1. bare NiSi(010), in the setting Pnma, whose b is the shortest axis, surface Ni atom (bonded to 6 Si, and to Hf of the adsorbate; 1.4 Å below the adsorbate-free surface's top heavy atom; one of 2 alike) beside intact adsorbed HfI4, coverage 0.89 per nm²: r2SCAN ΔSCF on r2SCAN+rVV10 geometries (remark: its lab check passed, but had no case like this; the thin slab distorts; the surface is metastable, as it has a lower form; partly dissociated, with a bond stretched by over 18%; its calibration, in a metal, may not carry over; at best metastable, as a reacted form is lower) BE(Ni 2p3/2) relative to the Fermi edge with single-line experimental calibration 853.33 eV